| Crystal | System | Theory | Result |
|---|---|---|---|
| the reactant complex of the gas-phase protolysis ReCl5 + (CH3)3CNH2 → Re((CH3)3CNH)Cl4 + HCl | triplet | ωB97X-V | distance between the Re and Cl atoms whose bond is broken in the reaction 2.27 Å; Mayer bond index of the Re-Cl bond that the reaction cleaves 1.09; distance between the H and N atoms whose bond is broken in the reaction 1.02 Å; Mayer bond index of the H-N bond that the reaction cleaves 0.95; Re-N bond distance (bond that forms during the reaction) 2.25 Å; MBO(Re–N) for the bond formed during the reaction 0.47 |
| ReCl<sub>5</sub> + CH<sub>3</sub>OH → Re(CH<sub>3</sub>O)Cl<sub>4</sub> + HCl (gas-phase protonolysis) | - | ωB97X-D3(BJ) | length of the reacting Re–Cl bond in the first reactant 2.29 Å; BO_Mayer(Re–Cl) of the reacting bond in reactant 1 1.04; Hirshfeld charge of Re in the first reactant 0.46 e; R_H–O (reacting bond in reactant 2) 0.96 Å; Mayer bond order in reactant 2 of the H–O bond involved in the reaction 0.98 |